Computed values

- La2SiC in I-42d: r²SCAN formation energy -0.5 eV/atom
- CaRh(OH)Te2 in P3m1, No. 156: r2SCAN+rVV10 net magnetic moment 0.0 μB/atom
- KBaVO4 in Pnma, No. 62: G0W0 from r2SCAN least direct gap by G0W0 from r2SCAN 6.70 eV, excess of the least direct gap over the band gap by G0W0 from r2SCAN 0.03 eV
- copper iodide (CuI) in P-3m1, No. 164: r2SCAN+D4 net magnetic moment 0.0 μB/atom
- ZnBe2S3 in Cmc2_1, No. 36, (1 1 0)-oriented surface: r²SCAN surface energy 0.6 J/m2
- Y3Pd2 in P4/mbm, no spin: r²SCAN density 6.61 g/cm³, cohesive energy 4.83 eV/atom, states at Fermi level 0.678 per eV per atom
- Ca13Pb2Ti15Tc2O48 in P1: r²SCAN formation energy -3.2 eV/atom
- AgCuBeSiTe4 in I-4, No. 82: HSE06+D3 formation energy -0.1 eV/atom
- HfVS4 in P2/m, (001) surface: r2SCAN+rVV10 surface energy 0.2 J/m2
- YTaN2 in P6_3/mmc, No. 194: HSE calculated band gap 0.0 eV
- HgCd2O3 in R-3m, No. 166: HSE calculated least direct gap 1.48 eV
- titanium mononitride (TiN): r²SCAN shear modulus 202 GPa, Young's modulus 495 GPa; vs observed: shear modulus = 192 GPa (cubic), Young's modulus = 350 GPa